compound, theory, barrier height for holes going from the film to the substrate [eV], barrier height for electrons going from the substrate to the film [eV]
gallium(III) sulfide (010) (Cc) with an AgScO2(11-20) (R-3m) overlayer, r2SCAN+rVV10 with HSE06 band edges, -1.27, -0.72